Computed values

Crystal  Functional  Result
Sb dopant occupying Si site 3 in plane 2 of an amorphous Ti₀.₅₀Si₀.₅₀ contact to Si (1 Ti and 4 Si nearest neighbors, sample 17)  r2SCAN (VASP, relaxed, spin orbit: False)  energy change on segregation from the bulk -0.583 eV; electron SBH shift -0.190 eV; dopant-induced volume change ΔV 10.8 Å^3
a (10-11) grain boundary in Ru with O in hole 1 and O for its roomy atom  LDA (CP2K, on a learned potential's structure)  grain boundary specific resistivity 0.9414 fΩ m²
Ga for Si in plane 1 (site 1, with 2 Ge and 2 Si as neighbours) at a contact of amorphous Ti0.50(Si,Ge)0.50 on Si0.5Ge0.5, sample 13  a tunnelling model on r2SCAN (VASP, relaxed)  log10 of the specific contact resistivity in Ω·cm² -9.09
Se migration along Si⁴⁺–O–Al (Al substituting for Si⁴⁺) in amorphous SiO₂ (model B, across site 2, Si–O–Si angle 117°)  r2SCAN (VASP, on a learned potential's structure)  total-energy change for the migration step -0.865 eV; Em 0.15 eV
insertion C(OH)(CH₃) + H₃C–GeH₃ → H₃C–C(OH)(CH₃)–GeH₃  CCSD(T) at the basis limit  insertion TS energy relative to isolated reactants 73.83 kJ/mol; overall reaction energy -236.08 kJ/mol; singlet–triplet gap of the inserting species 130.64 kJ/mol
oxygen on Co(0001) at -4.5% strain  the mean of r2SCAN and BEEF-vdW  adsorption energy E_ads of O at 1/4 monolayer -2.33 eV; differential O adsorption energy from 1/4 to 1/2 ML -1.28 eV; ΔE_ads(O, 1/2 → 1 ML) -0.174 eV; ΔΦ at 1/4 ML 0.90 eV; out-of-plane O vibration frequency at 1/4 monolayer 537 1/cm; surface–subsurface layer swap energy with adsorbed O 0.00 eV/atom
tin impurity replacing the silicon atom at site 2 (surrounded by 4 Si) in atomic layer 4 of sample 3 of an amorphous Ti₀.₃₃(Si,Ge)0.67 contact to Si₀.₅Ge₀.₅  r2SCAN (VASP, relaxed, force limit: 0.01, spin orbit: False)  energy change on segregation from the bulk 0.103 eV; electron SBH shift -0.0229 eV; dopant-induced volume change ΔV 7.41 Å^3
Σ17(410) GB in Cu  LDA (SIESTA, unrelaxed, minimal basis)  grain boundary specific resistivity 0.07287 fΩ m²